1. Ge2SbGaTe5 [P3m1], +2% (0001) biaxial strain: PBE+rVV10L (remark: doubtful) density of states within about 0.2 eV of the Fermi level 0.226 states/eV per atom
2. TiSe2, sheet: PW91 density of states within about 0.2 eV of the Fermi level 0.244 states/eV per atom
3. ZnAg2Li4Ge [R3m]: r2SCAN density of states within about 0.2 eV of the Fermi level 0.240 states/eV per atom
4. Al2CuPt [P4/mmm]: r2SCAN density of states within about 0.2 eV of the Fermi level 0.246 states/eV per atom, mean Fermi velocity 8.720 10⁵ m/s